* zinc-blende cadmium sulphide, (110) slab, 6.3 Å film: LDA (remark: doubtful: it includes the strain energy of another functional's geometry) surface formation energy 0.54 J/m²
* ordered In$_{0.5}$Ga$_{0.5}$Sb in P3m1: GGA-PBEsol (remark: doubtful) elastic tensor component C$_{44}$ 19.59 GPa, ν$_{H}$ 0.277, empirical Vickers hardness estimate 3.644 GPa, polycrystalline longitudinal sound velocity 3.726 km s⁻¹, shear sound speed (polycrystalline) 2.071 km s⁻¹, Θ$_{D}$ (elastic) 217.2 K
* MoP$_{3}$TaW in Pm: GGA-PBE electronic DOS in a window of about ±0.4 eV centered on the Fermi energy 0.416 states/eV per atom
* NbSi$_{4}$Ti in Amm2: GGA-PBE cell volume per atom 14.7 Å³ per atom
* InN (indium nitride) in I4/mmm, under -0.75% of biaxial strain in the (001) plane: GGA-PBE lattice constant a 3.304 Å, cell length c 4.741 Å
* AgInS$_{2}$ (silver indium sulfide) in Pna2$_{1}$, (010) slab, 12.3 Å film: GGA-PBEsol surface formation energy 0.38 J/m²
* CNTiV in R3m, (11-20) slab, 7.3 Å film: LDA mean nearest-neighbor separation 1.945 Å, geometric slab thickness excluding atomic radii 5.929 Å, shortest nearest-neighbor distance 1.878 Å
* HfZrSn2Se8, sheet: GGA-PBEsol heat of formation -0.77 eV/atom
* CdCl$_{2}$ (cadmium chloride), Se at the Cl position (Se$_{\mathrm{Cl}}$) in a sheet, 1 in 24: PET-OMat-S (machine-learned potential) substitution energy 2.17 eV
* LaLu$_{5}$O$_{12}$Sc$_{2}$ in Cm: r²SCAN mass density 8.024 g/cm^3, mean nearest-neighbor separation 2.130 Å, lattice constant a 11.01 Å, b 8.799 Å, cell length c 5.538 Å, angle β between the conventional lattice vectors a and c 90.08 deg
* AsB$_{2}$Sb in R3m: LAK computed bandgap 1.10 eV
* sulvanite-type copper vanadium selenide, neutral Cu vacancy (Vac$_{\mathrm{Cu}}$), 32-atom cell, from the pure elements: r²SCAN E$_{f}$ 1.08 eV
* NbSi$_{4}$W in Cmmm: PET-OMat-S (machine-learned potential) cell volume per atom 14.2 Å³ per atom
* tetragonal zirconium dioxide, Y at the Zr position (Y$_{\mathrm{Zr}}$), 1 in 8: PET-OMat-S+D3(BJ) (machine-learned potential) substitution energy 2.07 eV
* ClO$_{3}$Rb in R3m, (11-20) slab, 6.1 Å film: GGA-PBE computed bandgap 5.33 eV
* ordered Mg$_{0.25}$Cd$_{0.75}$S$_{0.5}$Te$_{0.5}$ in R3m, (11-20) slab, 6.5 Å film: GGA-PBE valence band maximum below the vacuum level 5.52 eV